DFT results

Formula, Space group, Method, Remark, Result
FeNa₂KF₆, "Fm-3m, #225", r2SCAN+U, the magnetic order is undecided, max. atomic moment 4.08 μB; spontaneous magnetization 0.00 T; energetic preference for ferromagnetism over the lowest-lying alternative ordering 0.0 meV per magnetic atom
ZnCu₄Zr, "F-43m, #216", DFT (r2SCAN), -, bulk modulus B 148 GPa